DFT results

Cu15In4 (space group P4/mmm, no. 123), Pt_Cu defect (site 2 of 6), 6.67% Pt-doped; OFR2; density of states within about 0.4 eV of the Fermi energy: 0.303 states/eV per atom
NiAu3As8 (space group R-3), neutral Au vacancy, 24-atom cell; rev-vdW-DF2; density of states within about 0.4 eV of the Fermi energy: 0.403 states/eV per atom
NbMoCoAl9 (space group P312, no. 149), Zn_Al defect (site 3 of 4), on 1 of 27 sublattice sites; DFT-LDA; density of states within about 0.4 eV of the Fermi energy: 0.706 states/eV per atom
BaPt2Ga2 (space group I4/mmm), La substituting for Ba, 1 in 5; SG4; density of states within about 0.4 eV of the Fermi energy: 0.574 states/eV per atom
B1 tantalum monocarbide, Zn_Ta defect, on 1 of 27 sublattice sites; DFT (PBEsol); density of states within about 0.4 eV of the Fermi energy: 0.290 states/eV per atom
Nb2CuAl3 (space group P63/mmc, no. 194), Pd_Cu defect, 16.7% Pd-doped; r2SCAN meta-GGA; density of states within about 0.4 eV of the Fermi energy: 0.333 states/eV per atom
WV3SeTe7 (space group Cm, no. 8), O_i (q = 0) defect, cell size N_atoms = 36; r2SCAN meta-GGA; density of states within about 0.4 eV of the Fermi energy: 0.357 states/eV per atom; DOS spin polarization near E_F: 28.83 %; net spin magnetization integrated over the cell: 8.678 μ_B; maximum local spin moment: 1.283 μ_B
Sc3Pd2 (space group R-3, no. 148); DFT (PBEsol); density of states within about 0.4 eV of the Fermi energy: 1.097 states/eV per atom